Simulation summary

Ca7BeTi8Te8O48 (P312)
functional: HSEsol
formation energy: -2.31 eV per atom

tetragonal AgCuCdSiTe4 (#82)
functional: HSE06
p-type Fermi surface complexity factor calculated with the HSE06 hybrid functional: 1.3
smallest principal hole effective mass (HSE06): 0.41 m_0
largest eigenvalue of the HSE06 hole effective mass tensor: 0.49 m_0
min[E_VB1(k) − E_VB2(k)] for the top two valence bands near the VBM (HSE06): 0.02 eV
assured hole Fermi surface complexity factor (HSE06): 1.3
assured m*_DOS,h (HSE06): 0.56 m_0

monoclinic Ag2MgSiSe4 (#7), carriers: holes
functional: HSE06 with spin-orbit coupling where it matters, at 300 K
hole density-of-states effective mass (HSE06): 1.74 m_0

PrY7V8O32 (I-4)
functional: r2SCAN
bulk modulus B_0: 153 GPa

Ba2SeO5 (I4mm), (110) surface
functional: HSE06, as a correction to r2SCAN
remark: a learned potential puts a cut that couldn't be used 0.13 J/m² lower
ionization potential from the HSE06 hybrid functional: 4.61 eV
electron affinity χ calculated with HSE06: 0.62 eV

tetragonal AgMg2GaTe4 (#121), (102) surface plane
functional: the study of adsorption in HSE06 (starting from r2SCAN+rVV10's structures)
E_ads of CO (HSE06): -0.35 eV

trigonal Pd2Pt (#164), (0001) surface plane
functional: r2SCAN
γ_surf: 1.56 J/m²

orthorhombic ScZr2Bi (#63)
functional: r2SCAN+rVV10
elongation of the Wulff shape: 1
equilibrium crystal shape (ECS) flatness: 1.505
area fraction of the dominant facet family in the Wulff shape: 38 %
Wulff-averaged surface energy: 1.30 J/m²
5 nm particle formation energy: -0.207 eV per atom
equilibrium crystal shape (ECS) sphericity Ψ: 0.90